Computed values

According to PBEsol on HSE06 geometries, Sb on Y's site in cubic Y2O3 [Ia-3] (charge -3, spin 1/2, on the Y site with 6 O at a mean 2.28 Å, about C2 symmetry, nucleus: Y with 6 O at 2.18 to 2.37 Å, 3.29 Å from the atom with the most spin, mean of 2 alike) (remark: this charge is never the stable one; the isotropic part lacks core polarization) has an isotropic hyperfine constant a of yttrium-89 of -6.81 MHz and a ⁸⁹Y dipolar hyperfine coupling constant T (A∥ = A_iso + 2T) of -0.71 MHz.

According to DD-PBE0 on HSE06 geometries, La-site Ge adjacent to La-site Y in A-type lanthanum(III) oxide (charge 0, spin 1/2, about Cs symmetry, nucleus: Y with 7 O at 2.24 to 2.55 Å, part of the defect, 3.41 Å from the atom with the most spin) (remark: this charge is never the stable one; the isotropic part lacks core polarization) has an isotropic hyperfine constant a of yttrium-89 of -2.20 MHz and a ⁸⁹Y dipolar hyperfine coupling constant T (A∥ = A_iso + 2T) of -0.11 MHz.

According to HSE06, Hf-site Al adjacent to Zr-site Y in hafnium zirconate [Pc] (polar orthorhombic phase, Hf and Zr in alternate (001) planes, charge -1, spin 1/2, about C1 symmetry, nucleus: Y with 7 O at 2.13 to 2.45 Å, part of the defect, 2.45 Å from the atom with the most spin) (remark: this charge is never the stable one; the isotropic part lacks core polarization) has an isotropic hyperfine constant a of yttrium-89 of 1.10 MHz and a ⁸⁹Y dipolar hyperfine coupling constant T (A∥ = A_iso + 2T) of -0.49 MHz.